{"compound": "initially bare Mo(110), then modified (added Br: 3.6 per nm²)", "system": "recoil ejection of MoBr from the surface, kick along the outward normal to the group MoBr as a whole with ligands that it shared with its neighbours, which has 10 Mo-Mo and 2 Br-Mo bonds to the surface and whose Mo lies 2.07 Å below the highest atom, 0.84 nm² cell at 0 K, one trajectory after a recoil of 9.744 eV", "method": "r²SCAN molecular dynamics", "force pulling the MoBr back (at 169.7 fs) [eV/Å]": 1.56, "force pulling the MoBr back (at 229.36 fs) [eV/Å]": 0.78, "force pulling the MoBr back (at 313.36 fs) [eV/Å]": 0.22}